{"formula": "Y2GeNbN5", "sg": "Cmc21", "xc": "DFT (r2SCAN)", "volumetric mass density [g/cm^3]": 6.31}
{"formula": "Sm8CoGa3", "sg": "P63mc", "xc": "DFT (r2SCAN)", "remark": "4f levels left out", "volumetric mass density [g/cm^3]": 7.68, "M_tot (excl. 4f) [μB per formula unit]": 0.00}
{"formula": "ZnAu6Ba2Si", "sg": "Fm-3m", "xc": "DFT (r2SCAN)", "volumetric mass density [g/cm^3]": 10.5}
{"formula": "Gd5Si3C", "sg": "P63/mcm", "xc": "DFT (r2SCAN)", "volumetric mass density [g/cm^3]": 7.11}
{"formula": "LaCaF5", "sg": "C2/c", "xc": "DFT (r2SCAN)", "volumetric mass density [g/cm^3]": 4.60}
{"formula": "ZrSr2GeS5", "sg": "Cmc21", "xc": "DFT (r2SCAN)", "volumetric mass density [g/cm^3]": 3.74}
{"formula": "Bi2O2S", "sg": "I4/mmm", "xc": "DFT (r2SCAN)", "remark": "elastically unstable", "volumetric mass density [g/cm^3]": 9.03}
{"formula": "BiAlAu6", "sg": "P4/mmm", "xc": "DFT (r2SCAN)", "remark": "elastically unstable", "volumetric mass density [g/cm^3]": 14.6}
{"formula": "oxygen difluoride (OF2)", "sg": "Pnma", "xc": "r²SCAN+rVV10", "volumetric mass density [g/cm^3]": 2.28}
{"formula": "Pd2NiMg3", "sg": "P-3m1", "xc": "DFT (r2SCAN)", "remark": "elastically unstable", "volumetric mass density [g/cm^3]": 6.32}
{"formula": "GaBa6Sb2", "sg": "P-62m", "xc": "r²SCAN+rVV10", "remark": "elastically unstable", "volumetric mass density [g/cm^3]": 5.05}
{"formula": "Ag2NiB2O6", "sg": "C2/m", "xc": "r²SCAN+U", "volumetric mass density [g/cm^3]": 5.55}
{"formula": "CuPt4Sr2As3", "sg": "P-4m2", "xc": "DFT (r2SCAN)", "volumetric mass density [g/cm^3]": 10.6}
{"formula": "Rh3Ho5", "sg": "P63/mcm", "xc": "DFT (r2SCAN)", "volumetric mass density [g/cm^3]": 10.5}
{"formula": "Au2MgSr8", "sg": "C2/m", "xc": "DFT (r2SCAN)", "remark": "elastically unstable", "volumetric mass density [g/cm^3]": 4.09}
{"formula": "RbNpCl6", "sg": "P-31c", "xc": "r²SCAN+rVV10", "volumetric mass density [g/cm^3]": 3.46}
{"formula": "SnPt4Sr2As3", "sg": "P-4m2", "xc": "DFT (r2SCAN)", "volumetric mass density [g/cm^3]": 10.4}
{"formula": "Ti3Ba2S8", "sg": "C2/m", "xc": "r²SCAN+rVV10", "volumetric mass density [g/cm^3]": 3.50}
{"formula": "C6H5AlO6P2", "sg": "P21/c", "xc": "r²SCAN+rVV10", "volumetric mass density [g/cm^3]": 2.13}
{"formula": "AlAg2Ba6", "sg": "Fmmm", "xc": "r²SCAN+rVV10", "volumetric mass density [g/cm^3]": 4.53}
{"formula": "Sn3Zn4Ca", "sg": "P4/mmm", "xc": "DFT (r2SCAN)", "volumetric mass density [g/cm^3]": 5.96}
{"formula": "Ir2La3O", "sg": "C2/c", "xc": "DFT (r2SCAN)", "volumetric mass density [g/cm^3]": 9.51}
{"formula": "NbScSi", "sg": "P4/nmm", "xc": "DFT (r2SCAN)", "volumetric mass density [g/cm^3]": 4.93}
{"formula": "Cu2CaP2", "sg": "I4/mmm", "xc": "DFT (r2SCAN)", "volumetric mass density [g/cm^3]": 4.90}
{"formula": "W2YSi2", "sg": "I4/mmm", "xc": "DFT (r2SCAN)", "volumetric mass density [g/cm^3]": 9.72}
{"formula": "ZnBa", "sg": "Cmcm", "xc": "DFT (r2SCAN)", "volumetric mass density [g/cm^3]": 4.83}
{"formula": "tetragonal SrHfO3", "sg": "I4/mcm", "xc": "DFT (r2SCAN)", "volumetric mass density [g/cm^3]": 7.63, "experiment": "SrHfO3 (perovskite): density = 7.74 g/cm³ (from unit-cell volume)"}
{"formula": "AuCeGe", "sg": "P63mc", "xc": "DFT (r2SCAN)", "volumetric mass density [g/cm^3]": 9.77}
{"formula": "GeNbP3O12", "sg": "R3c", "xc": "DFT (r2SCAN)", "volumetric mass density [g/cm^3]": 3.33}
{"formula": "Ga4Au8La", "sg": "I4/mmm", "xc": "DFT (r2SCAN)", "volumetric mass density [g/cm^3]": 14}
{"formula": "Al3Pt", "sg": "P21/m", "xc": "DFT (r2SCAN)", "volumetric mass density [g/cm^3]": 7.03}
{"formula": "In5Sb", "sg": "P-62m", "xc": "DFT (r2SCAN)", "volumetric mass density [g/cm^3]": 7.17}